DFT results

| Formula | Symmetry | Method | Result |
|---|---|---|---|
| MnAu4Al2 | I4/mmm | DFT-r2SCAN | magnitude of CQ(Al) 2.53 MHz; highest zero-field quadrupole resonance frequency of the Al nuclei 0.731 MHz |
| ScTiZn2 | P4/mmm | DFT-r2SCAN | magnitude of CQ(Ti) 10.1 MHz; highest zero-field quadrupole resonance frequency of the Ti nuclei 2.17 MHz; principal component of the electric field gradient at the zinc site -1.21 ×10²¹ V/m²; asymmetry parameter η of the Zn EFG tensor 0.31; magnitude of CQ(Zn) 3.56 MHz; highest zero-field quadrupole resonance frequency of the Zn nuclei 1.05 MHz |
| SrPd₄Sn₄ | I4/m | DFT-r2SCAN | magnitude of CQ(Pd) 60.3 MHz; highest zero-field quadrupole resonance frequency of the Pd nuclei 16.6 MHz; principal component of the electric field gradient at the tin site -6.10 ×10²¹ V/m²; asymmetry parameter η of the Sn EFG tensor 0.74 |
| Pb₂BiInS₅ | Cmc2₁ | r²SCAN+rVV10 | magnitude of CQ(In) 162 MHz; highest zero-field quadrupole resonance frequency of the In nuclei 25.3 MHz |
| ScCuAs₂ | P4/nmm | DFT-r2SCAN | magnitude of CQ(Cu) 6.32 MHz; highest zero-field quadrupole resonance frequency of the Cu nuclei 3.16 MHz |
| ZrCrB | P4/nmm | DFT-r2SCAN | magnitude of CQ(Cr) 7.81 MHz; highest zero-field quadrupole resonance frequency of the Cr nuclei 3.90 MHz; principal component of the electric field gradient at the boron site -0.07 ×10²¹ V/m²; asymmetry parameter η of the B EFG tensor 0.00; magnitude of CQ(B) 0.066 MHz; highest zero-field quadrupole resonance frequency of the B nuclei 0.033 MHz |
| CsRb₆Au₂O | P1 | DFT-r2SCAN | magnitude of CQ(O) 0.458 MHz; highest zero-field quadrupole resonance frequency of the O nuclei 0.135 MHz |
| CaLa₂ScTe₄ | P2/m | r²SCAN+rVV10 | magnitude of CQ(Sc) 0.908 MHz; highest zero-field quadrupole resonance frequency of the Sc nuclei 0.189 MHz |
| Sc₂H₄S | R3̄m | DFT-r2SCAN | magnitude of CQ(S) 4.29 MHz; highest zero-field quadrupole resonance frequency of the S nuclei 2.15 MHz |
| BaSrNiZn | R3m | r²SCAN+rVV10 | magnitude of CQ(Sr) 5.90 MHz; highest zero-field quadrupole resonance frequency of the Sr nuclei 0.983 MHz; principal component of the electric field gradient at the nickel site 3.23 ×10²¹ V/m²; asymmetry parameter η of the Ni EFG tensor 0.00; magnitude of CQ(Ni) 12.6 MHz; highest zero-field quadrupole resonance frequency of the Ni nuclei 6.32 MHz |
| LaCu2GaAl | I-4m2 | DFT-r2SCAN | magnitude of CQ(Cu) 6.34 MHz; highest zero-field quadrupole resonance frequency of the Cu nuclei 3.49 MHz; principal component of the electric field gradient at the gallium site -3.83 ×10²¹ V/m²; asymmetry parameter η of the Ga EFG tensor 0.00; magnitude of CQ(Ga) 15.8 MHz; highest zero-field quadrupole resonance frequency of the Ga nuclei 7.91 MHz |
| BaCaGaGeN | P2₁/m | DFT-r2SCAN | magnitude of CQ(Ca) 2.90 MHz; highest zero-field quadrupole resonance frequency of the Ca nuclei 0.585 MHz; principal component of the electric field gradient at the gallium site 16.5 ×10²¹ V/m²; asymmetry parameter η of the Ga EFG tensor 0.46; magnitude of CQ(Ga) 68.4 MHz; highest zero-field quadrupole resonance frequency of the Ga nuclei 35.4 MHz |
| TaSBr | F4̄3m | DFT-r2SCAN | magnitude of CQ(S) 1.91 MHz; highest zero-field quadrupole resonance frequency of the S nuclei 0.956 MHz; principal component of the electric field gradient at the bromine site -13.0 ×10²¹ V/m²; asymmetry parameter η of the Br EFG tensor 0.07; magnitude of CQ(Br) 97.3 MHz; highest zero-field quadrupole resonance frequency of the Br nuclei 48.7 MHz |
| SrCaLa2Te4 | P2/m | r²SCAN+rVV10 | magnitude of CQ(Ca) 0.055 MHz; highest zero-field quadrupole resonance frequency of the Ca nuclei 0.012 MHz |
| BaGa₂Sn₆ | P4/mmm | DFT-r2SCAN | magnitude of CQ(Ga) 4.73 MHz; highest zero-field quadrupole resonance frequency of the Ga nuclei 2.37 MHz |
| NaCo(SO4)F·2H2O | P21/m | r²SCAN+U | magnitude of CQ(Co) 103 MHz; highest zero-field quadrupole resonance frequency of the Co nuclei 21.8 MHz; principal component of the electric field gradient at the sulfur site -1.85 ×10²¹ V/m²; asymmetry parameter η of the S EFG tensor 0.36; magnitude of CQ(S) 3.10 MHz; highest zero-field quadrupole resonance frequency of the S nuclei 1.58 MHz |
| EuRuGa | P4/nmm | DFT-r2SCAN | magnitude of CQ(Ru) 96.6 MHz; highest zero-field quadrupole resonance frequency of the Ru nuclei 29.0 MHz; principal component of the electric field gradient at the gallium site 6.36 ×10²¹ V/m²; asymmetry parameter η of the Ga EFG tensor 0.00; magnitude of CQ(Ga) 26.3 MHz; highest zero-field quadrupole resonance frequency of the Ga nuclei 13.1 MHz |
| Ti4TaMo | C2/m | DFT-r2SCAN | magnitude of CQ(Mo) 3.27 MHz; highest zero-field quadrupole resonance frequency of the Mo nuclei 0.917 MHz |
| Na₃Ca₂EuBiSb₂ | Amm2 | r²SCAN+rVV10 | magnitude of CQ(Eu) 229 MHz; highest zero-field quadrupole resonance frequency of the Eu nuclei 68.7 MHz; principal component of the electric field gradient at the bismuth site -28.8 ×10²¹ V/m²; asymmetry parameter η of the Bi EFG tensor 0.17; magnitude of CQ(Bi) 294 MHz; highest zero-field quadrupole resonance frequency of the Bi nuclei 48.9 MHz |
| LaMnN₂ | Pmmn | DFT-r2SCAN | magnitude of CQ(Mn) 17.8 MHz; highest zero-field quadrupole resonance frequency of the Mn nuclei 5.30 MHz |
| C₁₀H₁₀Cl₂CuN₂ | P2₁/c | r²SCAN+rVV10 | magnitude of CQ(Cu) 51.5 MHz; highest zero-field quadrupole resonance frequency of the Cu nuclei 25.8 MHz; principal component of the electric field gradient at the chlorine site 11.5 ×10²¹ V/m²; asymmetry parameter η of the Cl EFG tensor 0.41; magnitude of CQ(Cl) 22.6 MHz; highest zero-field quadrupole resonance frequency of the Cl nuclei 11.6 MHz |
| CaMg₃₀NiO₃₂ | P4/mmm | r²SCAN+U | magnitude of CQ(Ni) 3.78 MHz; highest zero-field quadrupole resonance frequency of the Ni nuclei 1.89 MHz |
| Sr₂Au₂BiSb | P6̄m2 | r²SCAN+rVV10 | magnitude of CQ(Bi) 518 MHz; highest zero-field quadrupole resonance frequency of the Bi nuclei 86.3 MHz; principal component of the electric field gradient at the antimony site -26.8 ×10²¹ V/m²; asymmetry parameter η of the Sb EFG tensor 0.00; magnitude of CQ(Sb) 351 MHz; highest zero-field quadrupole resonance frequency of the Sb nuclei 105 MHz |
| Ta₂Zn₃Ge | P6₃/mmc | DFT-r2SCAN | magnitude of CQ(Zn) 8.55 MHz; highest zero-field quadrupole resonance frequency of the Zn nuclei 2.39 MHz; principal component of the electric field gradient at the germanium site 8.55 ×10²¹ V/m²; asymmetry parameter η of the Ge EFG tensor 0.00; magnitude of CQ(Ge) 40.5 MHz; highest zero-field quadrupole resonance frequency of the Ge nuclei 6.75 MHz |
| La2NiInO6 | P21/c | r²SCAN+U | magnitude of CQ(Ni) 12.5 MHz; highest zero-field quadrupole resonance frequency of the Ni nuclei 6.27 MHz; principal component of the electric field gradient at the indium site -7.33 ×10²¹ V/m²; asymmetry parameter η of the In EFG tensor 0.29; magnitude of CQ(In) 137 MHz; highest zero-field quadrupole resonance frequency of the In nuclei 22.6 MHz |
| RuSn6Bi2 | P-62m | r²SCAN+rVV10 | magnitude of CQ(Bi) 248 MHz; highest zero-field quadrupole resonance frequency of the Bi nuclei 41.4 MHz |
| NbMnAl | Imma | DFT-r2SCAN | magnitude of CQ(Mn) 12.3 MHz; highest zero-field quadrupole resonance frequency of the Mn nuclei 3.65 MHz; principal component of the electric field gradient at the aluminum site -1.24 ×10²¹ V/m²; asymmetry parameter η of the Al EFG tensor 0.86; magnitude of CQ(Al) 4.40 MHz; highest zero-field quadrupole resonance frequency of the Al nuclei 1.19 MHz |
| PdCuSn2 | P-3m1 | DFT-r2SCAN | magnitude of CQ(Cu) 25.8 MHz; highest zero-field quadrupole resonance frequency of the Cu nuclei 12.9 MHz; principal component of the electric field gradient at the tin site 5.00 ×10²¹ V/m²; asymmetry parameter η of the Sn EFG tensor 0.00 |
| BaGdFe2O5 | Pmma | r²SCAN+U | magnitude of CQ(Gd) 120 MHz; highest zero-field quadrupole resonance frequency of the Gd nuclei 62.1 MHz |
| SrMgSnCl₆ | P4₂nm | r²SCAN+rVV10 | magnitude of CQ(Mg) 1.41 MHz; highest zero-field quadrupole resonance frequency of the Mg nuclei 0.397 MHz; principal component of the electric field gradient at the tin site -1.71 ×10²¹ V/m²; asymmetry parameter η of the Sn EFG tensor 0.66 |
| CaCoRuO₆ | P312 | r²SCAN+U | magnitude of CQ(Co) 3.60 MHz; highest zero-field quadrupole resonance frequency of the Co nuclei 0.762 MHz; principal component of the electric field gradient at the ruthenium site -7.96 ×10²¹ V/m²; asymmetry parameter η of the Ru EFG tensor 0.08; magnitude of CQ(Ru) 88.6 MHz; highest zero-field quadrupole resonance frequency of the Ru nuclei 26.5 MHz |
| ScNiAlN | P4/nmm | DFT-r2SCAN | magnitude of CQ(Ni) 16.9 MHz; highest zero-field quadrupole resonance frequency of the Ni nuclei 8.45 MHz; principal component of the electric field gradient at the aluminum site -3.60 ×10²¹ V/m²; asymmetry parameter η of the Al EFG tensor 0.00; magnitude of CQ(Al) 12.8 MHz; highest zero-field quadrupole resonance frequency of the Al nuclei 3.83 MHz |